Simulation summary

r2SCAN+rVV10 gives an adsorbed iron cluster of 2 atoms on single-layer MoTe2 (lowest-energy geometry found, no chemical reaction with the support) (remark: this method missed its lab check; an atom lies within the surface; includes the cost of raising sunken adatoms to the surface; rests on an intact structure that is metastable against reacting with the surface) an energy gain per atom on clustering of isolated adatoms (positive if clustering is favorable) of -1.04 eV and an adatom detachment energy (one atom, final state an isolated adatom) of -2.09 eV. rev-vdW-DF2 gives Pd_5 on hydroxylated m-HfO2(-111) (2.3 terminal and 2.3 bridging OH groups per nm²) (lowest-energy geometry found, no chemical reaction with the support) (remark: the same calculation in r2SCAN+rVV10 missed its lab check; a cluster changed between flat and heaped in this method) an energy gain per atom on clustering of isolated adatoms (positive if clustering is favorable) of 0.16 eV, a ΔE per atom relative to bulk metal of 1.49 eV, a cohesive energy per atom of the adsorbed cluster, including its bonding to the surface, vs. free atoms (positive = bound) of 2.53 eV and an energy to split into supported clusters of 3 and 2 atoms of 1.65 eV. GGA-PBEsol gives Rh_4/SiO2(101) (α-cristobalite, 4.9 NH2 nm⁻²) (lowest-energy geometry found, no chemical reaction with the support) (remark: the same calculation in r2SCAN+rVV10 missed its lab check; may include a change of the surface itself; rests on an intact structure that is metastable against reacting with the surface; the surface is metastable, as it has a lower form; the flat form isn't level) an energy gain per atom on clustering of isolated adatoms (positive if clustering is favorable) of 0.83 eV, an adatom detachment energy (one atom, final state an isolated adatom) of 1.69 eV, a ΔE per atom relative to bulk metal of 2.86 eV, a cohesive energy per atom of the adsorbed cluster, including its bonding to the surface, vs. free atoms (positive = bound) of 3.82 eV and an energy to split into supported clusters of 2 and 2 atoms of -0.12 eV. HSE06+D3(BJ)//r2SCAN+rVV10 predicts that a 2-atom Pt cluster on bare rutile TiO2(110) (lowest form found, unreacted with the surface) (remark: the same calculation in r2SCAN+rVV10 missed its lab check; depends on the slab's thickness) has an energy gain per atom on clustering of isolated adatoms (positive if clustering is favorable) of 0.78 eV, an adatom detachment energy (one atom, final state an isolated adatom) of 1.55 eV and a cohesive energy per atom of the adsorbed cluster, including its bonding to the surface, vs. free atoms (positive = bound) of 3.05 eV. rev-vdW-DF2 predicts that a 6-atom W cluster adsorbed on Si(111) whose top Si atoms each carry one CH3 (lowest-energy geometry found, no chemical reaction with the support) (remark: the same calculation in r2SCAN+rVV10 missed its lab check; the intact adatom is only metastable; rests on an intact structure that is metastable against reacting with the surface) has an energy gain per atom on clustering of isolated adatoms (positive if clustering is favorable) of 4.85 eV and an adatom detachment energy (one atom, final state an isolated adatom) of 6.29 eV. RPBE gives a 5-atom tin cluster on oxygen-covered Mo(110) (1/2 monolayer, three-fold hollows, 2×1) (lowest-energy geometry found, no chemical reaction with the support) (remark: the same calculation in r2SCAN+rVV10 missed its lab check; a larger cell may hold a lower, longer shape) an energy gain per atom on clustering of isolated adatoms (positive if clustering is favorable) of -0.09 eV, an adatom detachment energy (one atom, final state an isolated adatom) of 0.13 eV, a cohesive energy per atom of the adsorbed cluster, including its bonding to the surface, vs. free atoms (positive = bound) of 2.72 eV and an energy to split into supported clusters of 3 and 2 atoms of -0.25 eV. r2SCAN+rVV10 gives a cluster of 2 Pt atoms on the bare RuO2(110) surface (lowest-energy geometry found, no chemical reaction with the support) (remark: this method missed its lab check; the slab's magnetism may be an artefact) an energy gain per atom on clustering of isolated adatoms (positive if clustering is favorable) of 0.63 eV, an adatom detachment energy (one atom, final state an isolated adatom) of 1.27 eV, a ΔE per atom relative to bulk metal of 2.01 eV and a cohesive energy per atom of the adsorbed cluster, including its bonding to the surface, vs. free atoms (positive = bound) of 4.10 eV. r2SCAN+rVV10 gives a cluster of 4 Fe atoms on the bare GaAs(110) surface (lowest-energy geometry found, no chemical reaction with the support) (remark: this method missed its lab check; an atom lies within the surface; rests on an intact structure that is metastable against reacting with the surface) an energy gain per atom on clustering of isolated adatoms (positive if clustering is favorable) of 0.61 eV, an adatom detachment energy (one atom, final state an isolated adatom) of 1.22 eV, a ΔE per atom relative to bulk metal of 1.48 eV, a cohesive energy per atom of the adsorbed cluster, including its bonding to the surface, vs. free atoms (positive = bound) of 3.41 eV and an energy to split into supported clusters of 2 and 2 atoms of 1.64 eV.